First-principles data

PET-MAD-S 1.6 (machine-learned potential) gives silver silicide (Ag$_4$Si) (Im$\bar{3}$m, no. 229) (remark: without LO-TO splitting) a highest zone-center phonon frequency of 325 cm-1. hybrid DFT (HSE06) gives gadolinium iron silicide (GdFe$_2$Si$_2$) (I4/mmm, no. 139) (remark: doubtful) a volume of 15.2 Å³/atom. PET-OMat-S (machine-learned potential) gives intermetallic MgCeSn (I4/mmm, no. 139) (biaxially strained by +2% in the (100) plane) (remark: without LO-TO splitting) a highest zone-center phonon frequency of 209 cm-1. SG4 predicts that francium rubidium hydride (Fr$_2$RbH$_3$) (I4/mmm, no. 139) (biaxially strained by -1% in the (100) plane) has an energy relative to the unstrained cell of 0.496 meV/atom and a mean in-plane stress, positive in tension of -0.218 GPa. DFT (PBEsol) predicts that CaSO$_4$ (I4$_1$/amd, no. 141) has a formation energy of -2.32 eV/atom. Experimentally, CaSO4 (insoluble anhydrite, Cmcm) has a formation enthalpy of -1434.1 kJ/mol (298.15 K). DFT (LDA) gives intermetallic TaOs$_2$In (Fm$\bar{3}$m, no. 225) a formation energy of -0.04 eV/atom. DFT (r2SCAN) gives zinc arsenide (ZnAs) (P$\bar{1}$, no. 2) (same cell size and shape as ZnP) a mean distance to the nearest neighbour of 2.341 Å and a mean distance from the As site to its 5 nearest neighbours of 2.451 Å. r2SCAN+D3(BJ) gives monoclinic Si2STeSe2 (Cm) a highest zone-centre vibration of the computed cell of 547.1 cm⁻¹ and an energy of mixing from Si2SSe3 and Si2STe3 in the Cm structure of 10.05 meV/atom. MACE-MPA-0 (machine-learned potential) gives strontium copper oxide (SrCu$_2$O$_3$) (Pmmn, no. 59) (-1.5% uniaxial deformation along [001], cell otherwise fixed) (remark: doubtful: the result may have an error that comes from the set-up or the analysis; without LO-TO splitting) a highest zone-center phonon frequency of 545 cm-1. DFT (LDA) gives intermetallic W$_2$IrRu (P4/mmm, no. 123) a volume of 14.4 Å³/atom. hybrid DFT (HSE06) gives LaSc2In3 (P4/mmm) (remark: doubtful: it includes the strain energy of another functional's geometry) a formation energy of -0.53 eV/atom. rev-vdW-DF2 gives Hf$_2$TiSe$_5$S (Cm, no. 8) (remark: doubtful: it includes the strain energy of another functional's geometry) a formation energy of -1.39 eV/atom.